First-principles data

- 4H-SiC (P63mc), B on C's site next to Cl on C's site, 4H polytype, charge -1, spin 1/2, on the hexagonal site of C and the quasi-cubic site of C, about C1 symmetry, nucleus: Si with 4 C at 1.89 to 1.90 Å and 1 Si at 2.65 Å, 2.65 Å from the atom with the most spin: hybrid DFT (HSE06) (remark: the isotropic part lacks core polarization) ²⁹Si a_iso -23.6 MHz, ²⁹Si anisotropic HFCC A_aniso (A∥ = A_iso + 2A_aniso) -1.12 MHz